{"compound": "BaSr4Ti5O15", "space_group": "P4/mmm", "method": "r2SCAN", "E_f [eV per atom]": -3.45}
{"compound": "BaLa4Cu4FeO13", "space_group": "P4/m", "method": "r²SCAN+rVV10", "E_f [eV per atom]": -2.46}
{"compound": "PrTiGe", "space_group": "P4/nmm", "method": "LDA", "E_f [eV per atom]": -0.65}
{"compound": "Ti3PdO", "space_group": "I4/mcm", "method": "r2SCAN", "E_f [eV per atom]": -1.41}
{"compound": "CaLaNi", "space_group": "Cmcm", "method": "r2SCAN", "E_f [eV per atom]": -0.17}
{"compound": "Cu2ZnSiSe3S", "space_group": "Cm", "method": "r2SCAN", "E_f [eV per atom]": -0.53}
{"compound": "RbNaZrS3", "space_group": "C2/c", "method": "r²SCAN+rVV10", "E_f [eV per atom]": -1.70}
{"compound": "TlScS2", "space_group": "P63/mmc", "method": "r2SCAN", "E_f [eV per atom]": -1.59}
{"compound": "Cs3Fe2F9", "space_group": "P63/mmc", "method": "r²SCAN+U", "E_f [eV per atom]": -2.89}
{"compound": "Nb3Mn3C", "space_group": "I41md", "method": "r2SCAN", "E_f [eV per atom]": -0.27}
{"compound": "Sc6MgNi2", "space_group": "Immm", "method": "r2SCAN", "E_f [eV per atom]": -0.21}
{"compound": "TmCoI", "space_group": "P-3m1", "method": "r²SCAN+rVV10", "E_f [eV per atom]": -0.86}
{"compound": "SrY2F8", "space_group": "C2/m", "method": "r2SCAN", "E_f [eV per atom]": -4.41}
{"compound": "fcc palladium", "system": "NM calculation", "method": "r2SCAN", "E_f [eV per atom]": 0.01}
{"compound": "Fe3Ga2", "space_group": "R-3m", "method": "r2SCAN", "E_f [eV per atom]": -0.06}
{"compound": "NiAsO3", "space_group": "P-31m", "method": "r²SCAN+U", "E_f [eV per atom]": -1.31}
{"compound": "Rb2AsS3", "space_group": "P21/c", "method": "r2SCAN", "E_f [eV per atom]": -0.90}
{"compound": "CoC6H2O4N2·4H2O", "space_group": "C2/c", "method": "r²SCAN+rVV10", "E_f [eV per atom]": -0.76}
{"compound": "cubic tetraarsenic hexoxide", "method": "r2SCAN", "E_f [eV per atom]": -1.26, "experiment": "formation enthalpy -657.06 kJ/mol for As2O3 (arsenolite, 298 K, electrochemical potential and calorimetry)"}
{"compound": "ThRuSi2", "space_group": "P21/m", "method": "r2SCAN", "E_f [eV per atom]": -0.89}
{"compound": "La2Co2Ag", "space_group": "Cmmm", "method": "r2SCAN", "E_f [eV per atom]": -0.09}
{"compound": "Fe8Pt", "space_group": "I4/mmm", "method": "r2SCAN", "E_f [eV per atom]": -0.09}
{"compound": "Mn2RhPb", "space_group": "I-4m2", "method": "PBEsol", "E_f [eV per atom]": 0.21}
{"compound": "Mn5ZnGa4", "space_group": "P4/mmm", "method": "r2SCAN", "E_f [eV per atom]": -0.20}
{"compound": "MgMo2O4", "space_group": "Fd-3m", "method": "r²SCAN+U+rVV10", "E_f [eV per atom]": -2.26}
{"compound": "MnNi4Ga3", "space_group": "R-3m", "method": "r2SCAN", "E_f [eV per atom]": -0.37}
{"compound": "tetragonal TaNi3", "method": "r2SCAN", "E_f [eV per atom]": -0.34}
{"compound": "Sr3P2", "space_group": "I-42d", "system": "no spin", "method": "r2SCAN", "E_f [eV per atom]": -1.26, "experiment": "Sr3P2 (phase not stated): formation enthalpy -152 kcal/mol (298 K)"}
{"compound": "Mg4VO5", "space_group": "C2/m", "method": "r²SCAN+U", "E_f [eV per atom]": -2.86}
{"compound": "InAsTe3", "space_group": "R3m", "method": "vdW-DF-cx", "E_f [eV per atom]": -0.12}
{"compound": "ditellurium pentoxide", "space_group": "P21", "method": "r²SCAN0", "E_f [eV per atom]": -0.95}
{"compound": "Ba4Fe4O11", "space_group": "Amm2", "method": "r2SCAN", "E_f [eV per atom]": -2.28}